Simulation summary

With r2SCAN shifted to the HSE06 gap, we obtain for Ag₂S (silver(I) sulfide) (Cmcm, No. 63) a refractive index extrapolated to infinite wavelength of 2.77, an ion-clamped dielectric constant of 7.65, an index of refraction at 589 nm of 3.11, a Δn (long-wavelength limit) of 0.221, an optical anisotropy Δn (589 nm) of 0.401 and a direct optical absorption onset E_onset at 1 μm⁻¹ of 2.27 eV. In experiments on Ag2S (P21/c), the refractive index is 3.55 (at 589 nm).